Computed values

| Compound | System | Functional | Remark | ¹¹⁵In quadrupole coupling C_Q (eQV_zz/h) [MHz] |
|---|---|---|---|---|
| amorphous InGaZnO4 (cooled at 270 K/ps) | In atom (bonded to 6 O at 2.08 to 2.37 Å), defect-free, quenched sample 6 | LAK on r²SCAN geometries | such values missed their lab check, which had only other elements; a learned potential made the glass | 206 |